[RPBE] In at the fcc Cu Σ19(331)[1-10] symmetric tilt grain boundary, one solute per 1.11 nm² of boundary area (remark: the same calculation in r2SCAN missed its lab check): segregation energy from a substitutional site in bulk Cu (negative if bound) (most stable site) = -0.39 eV
[DFT-PBEsol] Ir segregated to the coincidence interface between Cu(111) and Ru(0001), one impurity atom per 0.72 nm², near-coincidence match of 13:12 surface cells, in-plane rotation 16.1°, misfit accommodated by straining the ruthenium -2.7% and -2.7% (remark: not checked against measurements; an idealized interface, with no sites tried inside the Ru): segregation energy from a substitutional site in bulk Cu (negative if bound) (most stable site) = -0.21 eV
[DFT-r2SCAN] interfacial Be in the Cu(111)/N-TiN(111) coincidence interface (N-terminated TiN), one solute atom per 0.66 nm², with TiN strained -2.4% and -2.4% to fit a 4:3 surface-cell match at 30° rotation (remark: not checked against measurements; an idealized interface, with no sites tried inside the TiN): segregation energy from a substitutional site in bulk Cu (negative if bound) (most stable site) = -0.91 eV